First-principles data

## MoTaC$_{2}$ (#164)
PBEsol results
elastic Debye temperature θ$_{D}$: 628.0 K

## Pt$_{2}$Li (#227)
PBE results
enthalpy of formation: -0.4 eV per atom

## Al$_{3}$InAs$_{4}$ (#10)
PET-OMAD-S (machine-learned potential) results
V/N: 19 Å^3/atom

## spinel cadmium dichromium tetraoxide, collinear AFM, moments changing sign from one (001) plane to the next
PBE results
remark: doubtful: it includes the strain energy of another functional's geometry
energy referenced to the state obtained from a ferromagnetic (FM) initial guess: 4.84 meV per Cr atom

## cubic CdCsF3 (Pm-3m), using the CsMgF3 cell parameters
GW (G0W0@PBE) results
calculated bandgap: 6.5 eV

## TlSbO2 (P4mm), -2.25% biaxial strain in the (001) plane
PBE+D3(BJ) results
remark: without LO-TO splitting
highest Γ-point phonon frequency: 503 cm^-1

## 1T-platinum(IV) selenide, (0001) biaxial strain, ε = -1%
PBE+D3(BJ) results
lattice parameter a: 3.734 Å
length of lattice vector c: 4.876 Å
ρ$_{calc}$: 9.956 g/cm³
average nearest-neighbour interatomic distance: 2.519 Å
shortest Pt nearest-neighbour distance: 2.519 Å
maximum first-shell Pt–neighbour separation r$_{max}$: 2.519 Å
measured: unstrained PtSe2 (Cd(OH)2 type, P-3m1): a = 3.728, c = 5.081 Å (293 K, X-ray powder diffraction); unstrained PtSe2 (P-3m1): density = 9.53 g/cm³

## AlGa$_{5}$As$_{6}$ (#156)
r²SCAN results
bulk elastic modulus: 74 GPa